Simulation summary

Crystal & Space group & System & experiment & Theory & Remark & Work function [eV] \\
\hline
C$_{2}$GePb$_{3}$ & P3m1 & (11-20) face, 3.9 Å film & - & r2SCAN meta-GGA & doubtful & 4.31 \\
PaC2 & - & (001) film, about 9 Å thick & - & DFT (PBEsol) & - & 4.51 \\
Hf2TiC3 & I4/mmm & (110) surface, 9.0 Å film & - & DFT (PBEsol) & - & 4.15 \\
AsCuMg & P4/nmm & (0 0 1) face, 18.7 Å film & - & rev-vdW-DF2 & - & 3.42 \\
MoSi$_{4}$W & C2/m & (1 0 0) face, 11.7 Å film & - & DFT (PBEsol) & - & 4.49 \\
IrO2 & P42/mnm & (001) surface, 7.9 Å film & - & DFT (PBE) & - & 4.90 \\
Co$_{2}$Cu & P-3m1 & (10-10) face, 10.7 Å film & - & DFT (PBEsol) & - & 4.62 \\
fcc Ni & - & (0 0 1) face, 8.8 Å film & work function = 5.22 eV ((001) face) & DFT (PBE) & - & 4.91 \\
Cu$_{2}$Ni & Immm & (1 0 0) face, 3.7 Å film & - & DFT (PBE) & - & 4.53 \\
Ta3CN2 & Amm2 & (010) surface, 9.2 Å film & - & DFT (PBE) & - & 4.10 \\
LaPd$_{2}$Sb$_{2}$ & P4/nmm & (1 0 0) face, 9.3 Å film & - & rev-vdW-DF2 & - & 4.25 \\
Ca$_{2}$CuO$_{3}$ & Immm & (0 0 1) face, 18.1 Å film & - & DFT (PBEsol) & - & 2.69 \\
hcp Au & - & (0001) face, 4.8 Å film & Au (phase not stated): work function = 5.1 eV (typical value, very clean surface) & DFT (PBEsol) & - & 5.54 \\
SrCo2As2 & I4/mmm & (101) surface, 11.1 Å film & - & optB88-vdW & - & 4.07 \\
Au$_{2}$GeNa$_{2}$Pb & Cm & (0 1 0) face, 9.3 Å film & - & DFT (PBE) & - & 3.67 \\
Al$_{5}$Ni$_{2}$ & R-3m & (11-20) face, 4.2 Å film & - & DFT-LDA & - & 4.62 \\
GaGeMn & P4/nmm & (0 0 1) face, 17.6 Å film & - & DFT (PBE) & - & 4.73 \\
GePd$_{2}$Si & P2$_{1}$ & (1 0 0) face, 14.8 Å film & - & DFT (PBEsol) & - & 4.64 \\
Nb2W2MoS10 & - & Se substituting for S (site 4 of 5) in a sheet, 1 in 20 & - & r2SCAN meta-GGA & doubtful & 5.93 \\
HfTiC2 & P4/mmm & (110) surface, 8.9 Å film & - & r2SCAN meta-GGA & - & 4.06 \\
HfO$_{6}$Ta$_{2}$ & I4/mmm & (1 0 0) face, 5.3 Å film & - & revPBE & - & 2.56 \\
C$_{2}$NbTa & R-3m & (10-10) face, 5.4 Å film & - & DFT (PBE) & - & 3.81 \\
TiCrC2 & R-3m & (10-10) surface, 4.3 Å film & - & DFT (PBE) & doubtful & 4.23 \\
CeNi2SiGe & I4mm & (100) surface, 4.1 Å film & - & DFT (PBE) & - & 3.85 \\
NNbTa & P3m1 & (11-20) face, 6.2 Å film & - & r²SCAN+SOC & - & 3.61 \\
Au$_{4}$Ti & I4/m & (0 0 1) face, 7.9 Å film & - & r2SCAN meta-GGA & - & 4.53 \\
AsNbPTa & Imm2 & (0 1 0) face, 5.2 Å film & - & DFT (PBE) & - & 4.47 \\
NZr & - & slab model of the (10-10) surface, about 8 Å thick, with Hf for the outermost Zr & - & vdW-DF-C09 & - & 3.18 \\
AgCu & R-3m & (11-20) face, 8.3 Å film & - & r2SCAN meta-GGA & - & 4.22 \\
Mo2SiGe & - & (100) film, about 10 Å thick & - & DFT (PBEsol) & - & 4.34 \\
NbSi$_{4}$Ti & F222 & (1 1 0) face, 6.2 Å film & - & DFT-LDA & - & 4.40 \\
WC-type NNb & P-6m2 & (11-20) face, 5.9 Å film & NNb (phase not stated): work function = 3.92 eV & RPBE & - & 3.86 \\